BEEF-vdW on rev-vdW-DF2 geometries gives an ordered monolayer of the thiol C10H5F17S (R-SH → RS* + H*, R = 1H,1H,2H,2H-perfluorodecyl, H* on a surface anion) on bare tetragonal SrTiO3(001), TiO2-ended (3.3 molecules per nm², 1 per cell) (remark: this kind of calculation missed its lab check; such changes were mostly too negative) a Φ_coated − Φ_uncoated (step in E_vac at zero band bending) of 1.25 eV.
rev-vdW-DF2 predicts that an ordered monolayer of the thiol C11H24S (R-SH → RS* + ½ H2, R = undecyl) on bare Ni(111) (5.5 molecules per nm², 2 per cell) (remark: this kind of calculation missed its lab check; such changes were mostly too negative) has a Φ_coated − Φ_uncoated of -1.90 eV.
BEEF-vdW on rev-vdW-DF2 geometries gives an ordered monolayer of the phosphonic acid C10H6F17O3P (R-PO(OH)2 → RPO3* + H2, R = 1H,1H,2H,2H-perfluorodecyl) on clean Ag(111) (grafting density 3.47 molecules/nm², 1 per simulation cell) (remark: this kind of calculation missed its lab check; such changes were mostly too negative) a Φ_coated − Φ_uncoated of 2.43 eV.
BEEF-vdW on rev-vdW-DF2 geometries predicts that an ordered monolayer of the thiol C12H23F3S (R-SH → RS* + H*, R = 12,12,12-trifluorododecyl, H* on a surface anion) on bare wurtzite ZnO(10-10) (grafting density 2.39 molecules/nm², 2 per simulation cell) (remark: this kind of calculation missed its lab check; such changes were mostly too negative) has a Φ_coated − Φ_uncoated (step in E_vac at zero band bending) of -0.66 eV.
optB88-vdW on rev-vdW-DF2 geometries gives an ordered monolayer of the phosphonic acid C18H39O3P (R-PO(OH)2 → RPO3H* + ½ H2, R = octadecyl) on clean Al(111) (grafting density 3.63 molecules/nm², 1 per simulation cell) (remark: this kind of calculation missed its lab check; such changes were mostly too negative; noisy by about 0.05 eV; a thicker slab binds a little more weakly) a Φ_coated − Φ_uncoated of -1.65 eV.
rev-vdW-DF2 predicts that an ordered monolayer of the amine C10H6F17N (R-NH2 → RNH2*, R = 1H,1H,2H,2H-perfluorodecyl) on pristine TiN(100) (grafting density 3.2 molecules/nm², 2 per simulation cell) (remark: this kind of calculation missed its lab check; such changes were mostly too negative) has a Φ_coated − Φ_uncoated of -0.40 eV.
optB88-vdW on rev-vdW-DF2 geometries predicts that an ordered monolayer of the aminosilane C8H21NSi (O-H* + R-SiMe2(NMe2) → O-SiMe2R* + HNMe2, R = butyl) on hydroxylated rutile SnO2(110), with 4.7 terminal OH and 4.7 bridging OH per nm² (3.11 molecules per nm², 2 per cell) (remark: this kind of calculation missed its lab check; sensitive to the slab's thickness; such changes were mostly too negative) has a Φ_coated − Φ_uncoated (step in E_vac at zero band bending) of -0.41 eV.
BEEF-vdW on rev-vdW-DF2 geometries predicts that an ordered monolayer of the thiol C7H8S (R-SH → RS* + H*, R = benzyl, H* on a surface anion) on bare rutile TiO2(110) (grafting density 5.23 molecules/nm², 2 per simulation cell) (remark: this kind of calculation missed its lab check; sensitive to the slab's thickness; such changes were mostly too negative; not every molecule is bonded to the surface; protons moved, so the layer isn't quite the equation's product) has a Φ_coated − Φ_uncoated (step in E_vac at zero band bending) of -1.51 eV.
BEEF-vdW on rev-vdW-DF2 geometries gives an ordered monolayer of the carboxylic acid C7H5F9O2 (R-COOH → RCOO* + H*, R = 1H,1H,2H,2H-perfluorohexyl, H* on a surface anion) on bare m-HfO2(001) surface (grafting density 3.79 molecules/nm², 1 per simulation cell) (remark: this kind of calculation missed its lab check; such changes were mostly too negative; the surface may rebuild to a lower form; includes a rearrangement of the surface) a Φ_coated − Φ_uncoated (step in E_vac at zero band bending) of 0.05 eV.
optB88-vdW on rev-vdW-DF2 geometries gives an ordered monolayer of the alcohol C10H5F17O (R-OH → RO* + ½ H2, R = 1H,1H,2H,2H-perfluorodecyl) on clean Mo(110) (grafting density 2.86 molecules/nm², 1 per simulation cell) (remark: this kind of calculation missed its lab check; such changes were mostly too negative; noisy by about 0.05 eV) a Φ_coated − Φ_uncoated of -0.67 eV.
rev-vdW-DF2 predicts that an ordered monolayer of the amine C6H7N (R-NH2 → RNH2*, R = phenyl) on clean Cu(110) (grafting density 3.19 molecules/nm², 2 per simulation cell) (remark: this kind of calculation missed its lab check; such changes were mostly too negative; a thicker slab binds a little more weakly) has a Φ_coated − Φ_uncoated of -1.53 eV.
r2SCAN+rVV10 on rev-vdW-DF2 geometries gives an ordered monolayer of the sulfonic acid C12H26O3S (R-SO3H → RSO3* + H*, R = dodecyl, H* on a surface anion) on bare monoclinic ZrO2(001) (3.73 molecules per nm², 1 per cell) (remark: this kind of calculation missed its lab check; such changes were mostly too negative; the surface may rebuild to a lower form) a Φ_coated − Φ_uncoated (step in E_vac at zero band bending) of -0.95 eV.
r2SCAN+rVV10 on rev-vdW-DF2 geometries gives an ordered monolayer of the thiol C12H26S (R-SH → RS* + ½ H2, R = dodecyl) on pristine RuAl(110) (grafting density 3.19 molecules/nm², 2 per simulation cell) (remark: this kind of calculation missed its lab check; r2SCAN+rVV10's magnetism here may be an artefact; such changes were mostly too negative) a Φ_coated − Φ_uncoated of -1.20 eV.
r2SCAN+rVV10 on rev-vdW-DF2 geometries gives an ordered monolayer of the thiol C12H26S (R-SH → RS* + H*, R = dodecyl, H* on a surface anion) on pristine MgO(100) (grafting density 3.79 molecules/nm², 1 per simulation cell) (remark: this kind of calculation missed its lab check; such changes were mostly too negative; protons moved, so the layer isn't quite the equation's product) a Φ_coated − Φ_uncoated (step in E_vac at zero band bending) of -1.07 eV.
optB88-vdW on rev-vdW-DF2 geometries gives an ordered monolayer of the thiol C10H5F17S (R-SH → RS* + H*, R = 1H,1H,2H,2H-perfluorodecyl, H* on a surface anion) on pristine (1-102) face of the α polymorph of Al2O3 (grafting density 3.08 molecules/nm², 3 per simulation cell) (remark: this kind of calculation missed its lab check; such changes were mostly too negative) a Φ_coated − Φ_uncoated (step in E_vac at zero band bending) of 1.17 eV.
optB88-vdW on rev-vdW-DF2 geometries predicts that an ordered monolayer of the phosphonic acid C12H27O3P (R-PO(OH)2 → RPO3H* + ½ H2, R = dodecyl) on clean Nb(110) (grafting density 4.34 molecules/nm², 1 per simulation cell) (remark: this kind of calculation missed its lab check; such changes were mostly too negative; noisy by about 0.05 eV) has a Φ_coated − Φ_uncoated of -2.29 eV.
BEEF-vdW on rev-vdW-DF2 geometries predicts that an ordered monolayer of the sulfonic acid C12H26O3S (R-SO3H → RSO3* + ½ H2, R = dodecyl) on clean Au(111) (grafting density 3.92 molecules/nm², 2 per simulation cell) (remark: this kind of calculation missed its lab check; such changes were mostly too negative; without the herringbone reconstruction) has a Φ_coated − Φ_uncoated of 0.09 eV.
rev-vdW-DF2 gives an ordered monolayer of the thiol C18H38S (R-SH → RS* + ½ H2, R = octadecyl) on clean W(110) (grafting density 3.54 molecules/nm², 1 per simulation cell) (remark: this kind of calculation missed its lab check; such changes were mostly too negative) a Φ_coated − Φ_uncoated of -2.11 eV.
BEEF-vdW on rev-vdW-DF2 geometries predicts that an ordered monolayer of the alcohol C8H18O (R-OH → RO* + ½ H2, R = octyl) on bare Ta(110) (5.21 molecules per nm², 2 per cell) (remark: this kind of calculation missed its lab check; such changes were mostly too negative) has a Φ_coated − Φ_uncoated of -2.59 eV.
optB88-vdW on rev-vdW-DF2 geometries predicts that an ordered monolayer of the phosphonic acid C6H7O3P (R-PO(OH)2 → RPO3H* + ½ H2, R = phenyl) on clean Pd(111) (grafting density 4.36 molecules/nm², 2 per simulation cell) (remark: this kind of calculation missed its lab check; r2SCAN+rVV10's magnetism here may be an artefact; such changes were mostly too negative; noisy by about 0.05 eV; without spin, though the layer may be magnetic) has a Φ_coated − Φ_uncoated of -1.75 eV.
rev-vdW-DF2 gives an ordered monolayer of the alkyne C14H26 (Si-H* + R-C≡CH → Si-CH=CHR*, R = dodecyl) on H-terminated Si(110) (one H per surface Si atom) (grafting density 4.79 molecules/nm², 2 per simulation cell) (remark: this kind of calculation missed its lab check; such changes were mostly too negative) a Φ_coated − Φ_uncoated (step in E_vac at zero band bending) of -1.05 eV.
r2SCAN+rVV10 on rev-vdW-DF2 geometries gives an ordered monolayer of the phosphonic acid C12H11O3P (R-PO(OH)2 → RPO3H* + H*, R = biphenyl-4-yl, H* on a surface anion) on pristine AlN(10-10) (grafting density 3.24 molecules/nm², 1 per simulation cell) (remark: this kind of calculation missed its lab check; such changes were mostly too negative; protons moved, so the layer isn't quite the equation's product) a Φ_coated − Φ_uncoated (step in E_vac at zero band bending) of 1.19 eV.
rev-vdW-DF2 predicts that an ordered monolayer of the silanetriol C11H26O3Si (O-H* + R-Si(OH)3 → O-Si(OH)2R* + H2O, R = undecyl) on 4H-SiC(0001), with one OH on each top Si atom (4.07 molecules per nm², 1 per cell) (remark: this kind of calculation missed its lab check; on the hexagonally stacked one of this polytype's two terraces; such changes were mostly too negative; the silanes aren't cross-linked; the uncoated slab has two close forms, which differ in work function) has a Φ_coated − Φ_uncoated (step in E_vac at zero band bending) of 0.73 eV.
r2SCAN+rVV10 on rev-vdW-DF2 geometries gives an ordered monolayer of the thiol C18H38S (R-SH → RS* + H*, R = octadecyl, H* on a surface anion) on bare hexagonal La2O3(0001) (grafting density 4.99 molecules/nm², 2 per simulation cell) (remark: this kind of calculation missed its lab check; such changes were mostly too negative; includes a rearrangement of the surface) a Φ_coated − Φ_uncoated (step in E_vac at zero band bending) of 0.02 eV.
BEEF-vdW on rev-vdW-DF2 geometries predicts that an ordered monolayer of the amine C4H11N (R-NH2 → RNH2*, R = butyl) on clean Ir(111) (grafting density 5.24 molecules/nm², 1 per simulation cell) (remark: this kind of calculation missed its lab check; such changes were mostly too negative) has a Φ_coated − Φ_uncoated of -3.57 eV.
r2SCAN+rVV10 on rev-vdW-DF2 geometries gives an ordered monolayer of the phosphonic acid C8H19O3P (R-PO(OH)2 → RPO3* + H2, R = octyl) on clean Rh(111) (grafting density 4.02 molecules/nm², 1 per simulation cell) (remark: this kind of calculation missed its lab check; such changes were mostly too negative) a Φ_coated − Φ_uncoated of -0.87 eV.